Calculated properties

Formula, Space group, System, Theory, Remark, Result
diamond cubic silicon, -, "pair made of a substitutional indium atom and a nickel interstitial, total magnetic moment 1 μB for q = 0 and 0 μB for q = -1, metastable configuration at q = 0", HSE06, -, (0/-) acceptor level above the valence band 0.27 eV; (0/-) acceptor level below the conduction band 0.88 eV
gaseous In2(C5H10N)2(Me)4 in the saturated vapor over solid In2(C5H10N)2(Me)4 (C5H10N has SMILES [NH-]C1CCCC1), -, "molecular crystal, space group P21, hypothetical packing copied from the Al analogue", PBE0-D4//rev-vdW-DF2, "the same calculation in rev-vdW-DF2 missed its lab check on differences between like compounds; melting and decomposition are ignored; this method overstates metal-organics' vapor pressures, on average over tenfold; the real compound may be bridged, and far less volatile", vapour-phase mole fraction at the temperature where the vapour pressure reaches 1 Torr 1
gas-phase dissociative ionization e⁻ + Co(vtms)(CO)(NO) → Co(CO)(NO)⁺ + SiMe3(vinyl) + 2 e⁻, -, vtms: vinyltrimethylsilane, ωB97M-V//ωB97X-D3(BJ), not checked against measurements; spin-contaminated, thermodynamic threshold energy at 0 K 8.65 eV
wet-etch reaction in which aqueous NH2O⁻ breaks the Si-Si bond of silicon modeled as a SiH2(OH)-SiH3 cluster, -, "3 additional explicit water molecules, 1 M etchant, associative mechanism", r2SCAN-D4/SMD//B3LYP-D4, this method missed its lab check, "ΔG of the reactant complex vs. separated reactants (25 °C) -20.6 kJ mol⁻¹; activation free energy from the separated reactants to the first transition state (Si–O bond formation) at 25 °C 7.8 kJ mol⁻¹; ΔG for forming the first intermediate, an adduct, from the separate reactants at 25 °C -10.2 kJ mol⁻¹; ΔG(TS2, Si–Si cleavage) vs. separated reactants at 25 °C 20.3 kJ mol⁻¹; relative Gibbs energy ΔG of INT2 (bond cleaved, incoming group bound to the central atom, 25 °C, separated reactants as zero) -8.2 kJ mol⁻¹; Gibbs free energy change at 25 °C from the isolated reactants to the third transition state (transfer of hydrogen) -8.1 kJ mol⁻¹"
aqueous acid attack by H3O⁺ on cluster-modeled SiGe (GeH3-SiH3) with hydrolytic Ge-Si bond rupture, -, "3 additional explicit waters, 1 M etchant, alternative (not the lowest) path, dissociative mechanism", ωB97M-V/SMD//B3LYP-D4, "this method missed its lab check; rough, as a constrained structure stands in for a saddle; ωB97M-V's barriers for Ge and SiGe are far above those from measured etch rates", maximum Gibbs energy rise from the reactants or any minimum to a later transition state at 25 °C 208.8 kJ mol⁻¹
the gas-phase protolysis TaH3F2 + H2 → TaH4F + HF, -, -, CCSD(T)//ωB97X-D3(BJ), the same calculation in ωB97M-V missed its lab check on transition metals' reaction enthalpies, enthalpy of reaction at 298 K 223.7 kJ mol⁻¹
a Ga dangling bond (backed by two As and one O) with Si in place of the Ga near the interface of Al2O3 on Ga-terminated GaAs(001), -, "0.5 Å into the GaAs from interface 2, the lower cation-terminated (001) face of GaAs against Al2O3", HSE06, one site in one model; one charge is only metastable; this method missed its lab check, defect transition level (+2/+1) above EV of GaAs -0.20 eV; defect transition level (0/-2) above EV of GaAs 1.86 eV
wurtzite GaN (0001) film sandwiched between short-circuited VO2-terminated SrVO3(001) electrodes, -, "8 cation planes thick, cubic perovskite SrVO3 strained to fit the film, abrupt single-domain model, planes counted from the interface that the polarization points away from", r2SCAN+rVV10, not checked against measurements; an electrode reconstructed, Bader charge averaged over the cations in cation plane 7 1.62 e; Bader charge averaged over the cations in cation plane 8 1.55 e
oxygen vacancy in amorphous In–Sb–O (In:Sb = 5:1), -, -, HSE06, a learned potential made the glass; not checked against measurements, "site-to-site spread (SD) of the lowest single-jump vacancy barrier, q = +2 0.22 eV"
bare InN(10-10), -, "reaction Ga(C2H5)3(g) → Ga(C2H5)2* + C2H5* (dissociative adsorption; Ga(C2H5)2 goes to the N atom and C2H5 to the In atom) at two top atoms that face each other across a trough (bare In and bare N), in-plane supercell area 1.61 nm²", r2SCAN+rVV10, not checked against measurements, "E_ads of the unreacted molecule (negative = bound) -2.23 eV; energy of reaction, from isolated reactants to product -2.44 eV"
ordered Hf0.5Zr0.5O2, "Pc, monoclinic", "pair made of zirconium-site lanthanum and zirconium-site yttrium, polar orthorhombic phase, Hf and Zr in alternate (001) planes, charge -1, spin 1/2, about C1 symmetry, nucleus: O with 1 O at 2.12 Å, 2 Hf at 2.18 to 2.26 Å, 1 Zr at 2.21 Å and 1 Y at 2.38 Å, 2.12 Å from the atom with the most spin", DD-PBE0 on HSE06 geometries, this charge is never the stable one, isotropic ¹⁷O hyperfine constant A_iso -67.7 MHz; ¹⁷O anisotropic hfi parameter (A∥ − a)/2 -61.2 MHz; CQ(¹⁷O) -6.20 MHz; integrated spin magnetization in the atom's Voronoi volume 0.376 electrons
"aqueous Sn(OH)2F-OSn(OH)3 + H3PO4 reaction (Sn–O cleavage, SnO2 cluster model)", -, "explicit solvation by 3 further H2O, 1 mol dm⁻³ etchant, mechanism in which the metal first coordinates the new ligand", ωB97M-V/C-PCM//B3LYP-D4, "this method missed its lab check; no saddle was found, so a constrained structure stands in for it; includes the metal's uptake of water; the metal may hold too few waters; forms with a further bridge, which can be much lower, were left out", "ΔG(TS2, Sn–O cleavage + H transfer) vs. separated reactants at 25 °C -69.9 kJ mol⁻¹"